Calculated properties

We ran evGW@r²SCAN on CdMgS3Zn (space group P1, #1) and found that its calculated direct band gap is 3.984 eV.
We ran DFT-PBEsol on InAlN2 (space group P3m1) (+1.5% uniaxial strain along [0001], other dimensions held) and found that its calculated direct band gap is 0.804 eV. In experiments on Al0.5In0.5N (alloy, wurtzite, P63mc), the optical gap is 2.56 eV (film, sputtered on sapphire, degenerate n-type 10^20-10^21 cm-3, Burstein-Moss shifted).